Calculated properties

We ran PBE0-D3(BJ)//ωB97X-D3(BJ) on the gas-phase conversion of TaI5 to TaBrI4 via protonolysis by HBr with release of HI (remark: the same calculation in ωB97M-V missed its lab check on activation energies) and found that its enthalpy of the singlet transition state relative to the separated reactants at 298 K is -1.2 kJ/mol.
We ran HSE06 on r2SCAN geometries on S-doped SiGe (F-43m, 6.25% of Ge sites substituted, 1.5×10²¹ cm⁻³) (ordered alloy, periodically repeated neutral dopants, lattice constants fixed at the undoped r2SCAN values, no SOC) (remark: not checked against measurements; its carriers are neither clearly free nor bound; the conduction band edge is ill-defined) and found that its shift with doping of the lowest-lying state of the split conduction band minimum (CBM) is -0.441 eV, its CB-edge spectral weight in the lowest split level is 57 %, its shift with doping of the next-to-lowest level of the split conduction band minimum (CBM) is 0.219 eV and its unfolded spectral weight of the second-lowest component of the split conduction band minimum is 36 %.
When the etch step (*Ge)(*GeH)GeF2 + HF(g) + H2O(g) → (*GeH)GeF3 + *GeH + H2O(g) (HF breaking the Ge-Ge back bond, with H2O as the proton's relay; once the site has reacted with 1 HF) on Ge(110), with one H on each top Ge atom (1.36 nm² cell) is calculated with HSE06-D3(BJ)//r2SCAN+rVV10 with a ωB97M-V cluster correction (remark: not checked against measurements), the co-adsorption energy of the two reactant molecules (negative if bound) is -0.83 eV.
When the reaction SiH3N(CH3)2* → N(CH3)2* + SiH3* on Si-terminated PtSi(011) (axes b < a < c) precovered with 6.3 Cl per nm² (surface cell area 1.58 nm²) is calculated with rev-vdW-DF2 (remark: the surface itself rearranges), the nitrogen-silicon distance in the activated complex (bond being broken) is 2.14 Å, the modulus of the imaginary harmonic frequency of the transition structure on a rigid slab is 202 cm^-1, the net adsorbate charge at the transition state from Bader analysis is -0.22 e and the E_ZPE(TS) − E_ZPE(IS) is 0.04 eV.
When Fe_i migration in CTi (Fm-3m, No. 225) is calculated with PBEsol on r2SCAN geometries (remark: not checked against measurements), the migration energy for three-dimensional diffusion is 0.60 eV and the solution energy at the highest saddle point, relative to bulk Fe is 6.47 eV.
When an Ir interstitial (Ir_i) in GaN (charge -1, atom: Ga with 2 N at 1.86 to 1.90 Å and 1 Ir at 2.19 Å, 2.2 Å from the defect) is calculated with HSE06 ΔSCF on r2SCAN geometries (remark: such values missed their lab check, which had only other elements), the Ga 2p core-level shift relative to the perfect crystal is -0.43 eV.
We ran DD-r2SCAN on C on Si's site next to Ti on Si's site in β-Si3N4 (P63/m) (net spin 0 μB at charge 0 and 1 μB at charge -1, in a metastable form at charge -1) and found that its mass-weighted atomic displacement between the relaxed 0 and -1 charge states is 1.11 amu^½ Å and its maximum displacement of any atom between the q = 0 and q = -1 geometries is 0.10 Å.
When SiBr3Cl adsorbed on the (010) surface of ScSi with mixed Sc/Si termination (lattice parameters c < a < b) is calculated with rev-vdW-DF2, the d_min(Cl–Sc), adsorbate Cl to surface Sc is 2.86 Å, the d_min(Br–Sc), adsorbate Br to surface Sc is 2.80 Å, the Cl–Si bond distance in the adsorbate is 2.38 Å and the max. Si-Br bond length (adsorbate) is 2.70 Å.